Computed values

HSE06 hybrid DFT gives Hg_Ge in Ge (at the measured lattice, charge -1, spin 1/2, about Cs symmetry, nucleus: Ge with 4 Ge at 2.44 to 2.45 Å, 3.94 Å from the atom with the most spin) (remark: probably depends on the cell's size; sensitive to the k-mesh; the isotropic part lacks core polarization) an isotropic ⁷³Ge hyperfine coupling a of -4.68 MHz and an axial ⁷³Ge hyperfine coupling b (A∥ = a + 2b) of -1.60 MHz.
BEEF-vdW on rev-vdW-DF2 geometries predicts that an ordered monolayer of the carboxylic acid C13H10O2 (R-COOH → RCOO* + ½ H2, R = biphenyl-4-yl) on clean Ir(111) (3.93 molecules per square nanometre, with 2 in the computational cell) (remark: this kind of calculation missed its lab check; such changes were mostly too negative) has a change in work function on coating of -2.07 eV.
HSE06 ΔSCF on r²SCAN+rVV10 geometries gives a surface Hf atom (bonded to 6 O, and to N of the adsorbate; 1.1 Å below the adsorbate-free surface's top heavy atom) beside intact adsorbed NH3 on (001)-oriented monoclinic HfO2 after surface hydroxylation (7.6 × 10¹⁴ OH/cm² in bridging sites) (adsorbed at an areal density of 0.95/nm²) (remark: its lab check passed, but had no case like this; its calibration, in a metal, may not carry over; less sure for a transition metal in a compound) a core-level Hf 4f7/2 binding energy (from the vacuum level of the adsorbate-free surface, calibrated to one measured line) of 21.37 eV.
binary-encounter-Bethe (BEB) theory on G0W0 levels//ωB97X-D3(BJ) predicts that gaseous BMe2(hfac) (name: (hexafluoroacetylacetonato)dimethylborane) (remark: this method missed its lab check) has a peak total electron-impact ionization cross section of 25.5 Å².
r2SCAN meta-GGA predicts that halite-structured Al0.67Sc0.33N with a cation-site Si occupancy of 4.17% and an anion-site C occupancy of 4.17% (fully relaxed, single Al30Sc16Si2C2N46 SQS) (remark: the same calculation in HSE06 missed its lab check) has a theoretical band gap (counting any defect levels) of 1.63 eV.
r²SCAN+rVV10 on rescaled r²SCAN geometries predicts that phosphorus diffusing interstitially in orthorhombic NiSi (No. 62) (stable configuration: substitutional P on the Si sublattice plus the ejected Si atom) (remark: not checked against measurements; the lowest interstitial has a host atom off its site, which may take a high barrier to reach; in the undisturbed crystal it would dissolve less, bind to vacancies much more strongly and perhaps move faster; reaching this path from the most stable site may cost more) has a migration barrier for diffusion within the (001) plane (without zero-point energy) of 1.88 eV and a migration barrier for diffusion within the (001) plane (with zero-point energy from r2SCAN) of 1.87 eV.
harmonic transition-state theory on rev-vdW-DF2 predicts that MoO2Br2* → MoOBr2* + O* on Mo(110) precovered with 23.2 B/nm² (slab area 1.12 × 10⁻¹⁴ cm² per cell) (remark: this method missed its lab check on clean surfaces' barriers; may be too fast, as any rise to the separated fragments isn't counted) has a log10 of the reaction probability per collision from the gas (300 °C) of 0.0.
PBEsol ΔSCF on r²SCAN+rVV10 geometries gives a Cl atom (bonded to Si, and to Rh of the surface; one of 2 alike) of intact adsorbed SiMeCl3 on bare Rh(111) (coverage 1.01 per nm²) (remark: its lab check passed, but had no case like this; at best metastable, as a reacted form is lower) a core-level Cl 2p3/2 binding energy (from the Fermi level, calibrated to one measured line) of 200.04 eV.
r²SCAN+rVV10 predicts that a CuInP2S6-type monolayer of CuSbP2S6 (in a form with no polar shift, on its own relaxed lattice) (remark: not checked against measurements) has an energy relative to the polar form of 241.58 meV per 10-atom cell.
PBEsol on HSE06 geometries predicts that Ag_Ga in GaN (charge 0, spin 1, about Cs symmetry, nucleus: Ga with 4 N at 1.94 to 1.95 Å, 1.94 Å from the atom with the most spin, mean of 2 alike, the lower in axial coupling's size of 2 such) has a quadrupole coupling eQVzz/h of ⁶⁹Ga of 7.78 MHz and a net spin on the atom (in its Voronoi cell) of 0.001 electrons.
r²SCAN with a full core hole predicts that an O atom (neighbours Ga at 1.91 Å (which has 6 O), Ga at 1.93 Å (5 O), In at 2.16 Å (5 O)) in amorphous In-Ga oxide (In:Ga = 2:1) (defect-free, quenched sample 2, 1 eV broadening, energy scale calibrated to ZnO's measured peak) (remark: such values missed their lab check; a learned potential made the glass) has an onset of the O K-edge absorption (where the cross-section reaches 0.25 Mb) of 531.99 eV, a centroid of the O K-edge absorption (over 528 to 548 eV) of 538.96 eV, a peak energy of the O K-edge absorption (1st of 2 peaks) of 534.0 eV and a peak energy of the O K-edge absorption (2nd of 2 peaks) of 539.4 eV.
B3LYP-D4/C-PCM predicts that the second intermediate (Int2) for HF2⁻ attack on MoO2(OH)-OMoO2OH (a cluster representing MoO3) leading to Mo–O bond rupture in water (4 further explicit waters, etchant at 1 mol/L, a path on which the metal first binds the new group; at this point: with the bond whole and a new group other than water on the metal) has a Mo-O distance (bond to the leaving group) of 1.939 Å.
r²SCAN molecular dynamics gives the recoil ejection of SiF from the surface of bare low-quartz SiO2(0001), reconstructed with surface siloxane bridges, plus 0.7 added HF per nm² (SiF with 3 Si-O bonds to the surface given a translational kick straight out along the normal, its Si starting 1.52 Å under the highest atom, in a 1.44 nm² cell at 0 K) (remark: not checked against measurements; the threshold for a recoil of one of its atoms alone could be quite different) a threshold recoil energy of 22.9 eV and a ratio of the threshold recoil energy to the frozen-atom removal energy of 1.43.
ωB97M-V//r²SCAN+rVV10 gives RuO4 on 1L h-BN, free-standing (molecular adsorbate, areal density 0.74 nm⁻²) (remark: not checked against measurements) an adsorption energy (negative if bound) of -0.34 eV.
PBEsol with a finer k-mesh on r²SCAN+rVV10 geometries gives an MFM capacitor at V = 0 (film: Pca21 Hf0.5Zr0.5O2 (001), both electrodes: Mo (110)) (8 cation planes thick, ordered alloy, bcc Mo strained to fit the film, abrupt single-domain model, polarization counted from cubic fluorite, with Nb in place of the metal of the electrode's first plane at its top interface, at the bottom electrode) (remark: the same calculation in r2SCAN+rVV10 missed its lab check; includes any change in the interface's bonding) a change in the electron barrier on polarization switching (pointing away from the electrode minus toward it) of -0.07 eV.
r²SCAN on r²SCAN+rVV10 geometries gives a substrate-free brookite-type TiO2 film ((210) orientation, 4 cation layers) (indexing cell 9.2 Å × 5.4 Å × 5.1 Å, HF uptake of 4 per 73 Å² per side) (remark: not checked against measurements) a surface energy (mean of both faces, relative to the crystal and free HF at 0 K) of -0.50 J/m² and an energy change from the bare film (per HF taken up, negative if favorable) of -1.603 eV.
r²SCAN with HSE06 band edges predicts that La_Ga in cubic ordered Ga0.875Al0.125As (No. 216) (chemically ordered alloy, 4a site, 4 As neighbors, mean bond length 2.46 Å, elemental reservoirs) (remark: not converged with the cell's size; not checked against measurements) has a formation energy with Fermi level in mid gap of 0.21 eV and a most stable charge with Fermi level in mid gap of 0.00 e.
GGA-PBEsol gives cubic CoFe (No. 221) (tensile axis ∥ [111], all other σ_ij = 0) (remark: past the first instability in PBEsol) a transverse strain (along [1-10], at 35% tensile strain) of -7.1 %.
r2SCAN meta-GGA gives vacancy-mediated cobalt diffusion in orthorhombic TiSi2 (No. 70) (begun from Co on an Si site and an Si vacancy, lowest pair with Co relocated to an Ti site, axis convention c > b > a) (remark: not checked against measurements; the host rearranges differently round the pair and the lone vacancy) a solute-vacancy binding energy (positive if they attract) of 0.60 eV.
PBEsol on HSE06 geometries gives the (N_C–V_Si) defect complex in 3C-SiC (No. 216) (3C polytype, charge -1, spin 1, about C3v symmetry, nucleus: C with 4 Si at 1.88 to 1.91 Å, 2.97 Å from the atom with the most spin, mean of 6 alike) an isotropic ¹³C hyperfine coupling a of 6.16 MHz, an axial ¹³C hyperfine coupling b (A∥ = a + 2b) of 1.83 MHz and a net spin on the atom (in its Voronoi cell) of 0.034 electrons.
GGA-PBEsol predicts that cubic Ru (No. 225) (constant hydrostatic P = 8 GPa, tension ∥ [111], other σ_ij relaxed, σ and ε referenced to the state under P alone) (remark: past the first instability in r2SCAN) has a true tensile stress (at 5% tensile strain) of 29.3 GPa, a true tensile stress (at 7.5% tensile strain) of 40.3 GPa, a true tensile stress (at 10% tensile strain) of 48.7 GPa, a true tensile stress (at 12.5% tensile strain) of 54.7 GPa, a true tensile stress (at 15% tensile strain) of 58.6 GPa and a true tensile stress (at 17.5% tensile strain) of 60.6 GPa.
DD-PBE0 on HSE06 geometries gives Fe_Si in zinc blende Si0.5Ge0.5 (an ordered alloy, charge -1, spin 5/2, about Td symmetry, nucleus: Si with 4 Ge at 2.39 to 2.40 Å, 7.85 Å from the atom with the most spin, mean of 12 alike) (remark: the ground state is unsure) a net spin on the atom (in its Voronoi cell) of 0.010 electrons.
r²SCAN+rVV10 gives a gain peak (mostly the Si-H stretch of SiH bonded to three Si) in the infrared difference spectrum (after less before, reacting groups only, field normal to the surface, 20 cm-1 line width) of the step SiH2Cl2(g) → SiH2Cl* + Cl* (at two neighbouring top atoms (bare Si and bare Si)) on Si(111) surface with all other sites capped by H (computational cell 1.2 nm² in area) (remark: the product may have lower forms) a harmonic wavenumber of 2178 cm-1.
HSE06 hybrid DFT predicts that a Ga dangling bond (backed by three N) with added SH near the interface of SiO2 on the polar faces of GaN (0.6 Å into the GaN from interface 1, the Ga face, (0001), of GaN against SiO2) (remark: one site in one model; the site was built around H, so may be tight; a lower structure may be missing; the passivant also bonds to other atoms; a nearby site is lower; a lower state of another sort isn't counted; its depth differs with its charge; not checked against measurements) has a binding energy (positive if bound) relative to a free SH radical (charge +1 before and after) of 0.06 eV, a binding energy (positive if bound) relative to a free SH radical (charge 0 before and after) of 2.77 eV, a binding energy (positive if bound) relative to a free SH radical (Fermi level at mid-gap of GaN) of 1.45 eV and a binding energy (positive if bound) relative to a free SH radical (Fermi level at the CBM of GaN) of 2.77 eV.
TASK on r²SCAN geometries predicts that GaSb (F-43m) with Te on 6.25% of the Sb sites (1.1×10²¹ cm⁻³) (periodic array of neutral dopants, at the undoped r2SCAN+rVV10 lattice, no spin-orbit coupling) (remark: not checked against measurements) has a band velocity relative to the undoped band's (corrected for the array's band folding, at the Fermi surface) of 0.98, a spectral weight kept by the unfolded band (at the Fermi surface) of 91 %, a share of the band on Te (at the Fermi surface) of 5.9 % and a share of the band on the replaced atom before doping (at the Fermi surface) of 3.3 %.
HSE06 hybrid DFT gives the (S_As–H_i) defect complex in GaAs (overall spin moment 0 μB when the defect charge is +2, 1 μB when it is +1, metastable arrangement when it is +2) (remark: one charge is never the lowest (negative U); the pair isn't bound at some charges; other motions may carry the capture; such barriers missed their lab check, and real ones can be far lower) a Marcus capture barrier (electron capture at charge +2) of 0.00 eV.
r2SCAN meta-GGA gives Rh_i in amorphous Si4O5N2 (for q = -1, averaged over cells with only the lowest-energy site of each counted) (remark: this method missed its lab check; a learned potential made the glass) a distance from Rh to its nearest atom of 2.03 Å.
ωB97M-V/SMD//B3LYP-D4 predicts that the second transition state in the aqueous cleavage of the Al-O bond of AlF2(H2O)-OAl(OH)2(H2O) (a cluster model of Al2O3) by H3PO4 (3 further explicit waters, etchant at 1 mol/L, a path on which the metal first binds the new group; at this point: Al-O breaks) has a Al-O Wiberg bond order (bond to the leaving group) of 0.11.
HSE06-D3(BJ)//r²SCAN+rVV10 predicts that the reaction H2(g) → H* + H* (dissociative adsorption) at the two atoms of one dimer (bare As and bare As) on clean AlAs(001)-c(4×4)β (the dimer is the middle one of its block, 1.28 nm² cell) (remark: not checked against measurements) has an adsorption energy before reaction (negative if bound) of -0.06 eV.
r²SCAN-D4/SMD//B3LYP-D4 predicts that the breaking of the In-O bond in a cluster model of In2O3, InF2(H2O)-OIn(OH)2(H2O), by aqueous H2O2 along a pathway that preserves the latter's O-O bond (3 extra explicit H2O, [etchant] = 1 M, incoming ligand coordinates to the metal first) (remark: this method missed its lab check; in ωB97M-V/SMD it lies below a neighboring minimum, so is no barrier from that side; includes the metal's uptake of water; the metal may hold too few waters; forms with a further bridge, which can be much lower, were left out) has a Gibbs energy of the second transition state relative to the separated reactants (H transfer, 25 °C) of -90.7 kJ/mol.
r²SCAN + T-matrix and Boltzmann transport gives Ge_Zn in rhombohedral ZnInGaO4 (No. 160) (ordered approximant, net defect charge +2 e, 1×10²⁶ defects/m³, e-ph scattering omitted) (remark: this method missed its lab check on dopants that give free carriers; the defect's scattering is probably a little low; the real, disordered material conducts heat much less well) a lattice thermal conductivity at 300 K (along c) of 14.9 W/(m K).
PBEsol on r²SCAN geometries predicts that Bi_Si in hexagonal Ti5Si3 (No. 193) (remark: not checked against measurements) has a solution energy (against bulk Bi and bulk Si) of 2.24 eV.